Hf-on-Si substitution near the interface between an orthorhombic Hf0.5Zr0.5O2(100) overlayer and amorphous SiO2, distance to interface 2 = 2.1 Å, in a-SiO2, O coordination number 4
functional: HSE06
remark: one site in one model; this method missed its lab check
isotropic HFCC (17O) of the atom with the largest spin population, charge state +1: -44.0 MHz

amorphous Ga2O3, O atom (bonded to 3 Ga; 2.63 Å from the defect) at an O vacancy with one H 3.0 Å away (charge -1; as H on metal; the missing O was bonded to 3 Ga; the metals nearest to the vacant site are Ga at 1.0 Å, Ga at 1.8 Å, Ga at 2.5 Å, Ga at 3.0 Å and Ga at 3.2 Å)
functional: HSE06 on r²SCAN geometries
remark: such values missed their lab check; a learned potential made the glass; metals trap two of the electrons; includes a lasting rearrangement of the glass
NQCC C_Q for ¹⁷O: 5.94 MHz

cubic Al [Fm-3m, cubic], Ta randomly substituted for Al, 12.0 defects per 100 lattice sites, static lattice, directionally averaged
functional: LDA + Kubo-Greenwood on PBEsol geometries
ρ_res: 72.5 uOhm cm
ρ_res/c (c = defect concentration): 6.0 μΩ cm per % of sites

cubic OsAl [Pm-3m, cubic], freestanding nanowire (growth direction [110], diameter 0.8 nm), 16 atoms/cell, cell formula Al8Os8
functional: PBEsol on rescaled r²SCAN geometries
remark: this method missed its lab check on elements' work functions; partly reconstructed from the ideal cut
WF: 4.33 eV